Computed values

- clean Ru(0001) surface, reaction [C2H3O2]* + Ru(PhEt)(Et-chd) → [C2H3O2]Ru(PhEt)* + Et-chd (Ru(PhEt)(Et-chd) = (1-ethyl-1,4-cyclohexadiene)(ethylbenzene)ruthenium) at a full inhibitor layer of acetic acid (bound by AcOH → C2H3O2* + ½ H2; 7.6 per nm²), less one molecule per cell,, cell footprint 1.57 nm²: r2SCAN+rVV10 (remark: not checked against measurements) net reaction energy with reactants and products at infinite separation 2.00 eV
- clean Mo(110) surface, reaction [C4H7O]* + MoCl5 → Cl* + [C4H7O]MoCl4* at a full inhibitor layer of butanal (bound by butanal → C4H7O* + ½ H2; 5.9 per nm²), cell footprint 1.54 nm²: rev-vdW-DF2//r2SCAN+rVV10 (remark: not checked against measurements) adsorbed-product state energy with respect to the isolated reactants 0.44 eV